Ba2CaAg2S4 in C2/m, No. 12, at 300 K by r²SCAN+rVV10 => phononic part of the thermal conductivity 1.2 W/(m K), κ_L (isotopically pure) 1.2 W/(m K), polycrystalline lattice thermal conductivity (100 nm grain size) 0.87 W/(m K), lattice thermal diffusivity α_L 0.71 mm²/s, constant-volume heat capacity 1.63 MJ/(m³ K), heat-capacity-weighted mean anharmonic linewidth relative to frequency (%) 5.3
Hf2S in P63/mmc, No. 194, at 600 K by DFT (r2SCAN) (remark: metallic, and in good metals electrons carry most of the heat; by r2SCAN, their part is 17 W/(m K) at 300 K; the lattice part leaves out scattering by electrons, so may be too high) => lattice thermal conductivity along the a axis 20 W/(m K), κ_L,b 20 W/(m K), phonon thermal conductivity parallel to c 14 W/(m K)
YbB2O4 in Pbcn, No. 60, at 300 K by DFT (r2SCAN) => lattice thermal conductivity along the a axis 1.9 W/(m K), κ_L,b 8.1 W/(m K), phonon thermal conductivity parallel to c 1.5 W/(m K)
melilite-type Sm2Be2GeO7, at 300 K by DFT (r2SCAN) => lattice thermal conductivity along the a axis 6.5 W/(m K), κ_L,b 6.5 W/(m K), phonon thermal conductivity parallel to c 8.0 W/(m K)
Al2(Se2O5)(SeO3)2 in Pc, No. 7, at 600 K by DFT (r2SCAN) => phononic part of the thermal conductivity 2.0 W/(m K), κ_L (isotopically pure) 2.0 W/(m K), polycrystalline lattice thermal conductivity (100 nm grain size) 1.7 W/(m K), lattice thermal diffusivity α_L 0.72 mm²/s, constant-volume heat capacity 2.81 MJ/(m³ K), heat-capacity-weighted mean anharmonic linewidth relative to frequency (%) 4.6
GeVO4 in I41md, No. 109, at 300 K by r²SCAN+U => lattice thermal conductivity along the a axis 17 W/(m K), κ_L,b 17 W/(m K), phonon thermal conductivity parallel to c 22 W/(m K)
K2PdH4 in I4/mmm, at 300 K by DFT (r2SCAN) => phononic part of the thermal conductivity 3.1 W/(m K), κ_L (isotopically pure) 3.1 W/(m K), polycrystalline lattice thermal conductivity (100 nm grain size) 2.4 W/(m K), lattice thermal diffusivity α_L 2.3 mm²/s, constant-volume heat capacity 1.35 MJ/(m³ K), heat-capacity-weighted mean anharmonic linewidth relative to frequency (%) 7.5
BeP2O6 in P21/c, No. 14, at 600 K by DFT (r2SCAN) => lattice thermal conductivity along the a axis 1.9 W/(m K), κ_L,b 2.3 W/(m K), phonon thermal conductivity parallel to c 3.1 W/(m K)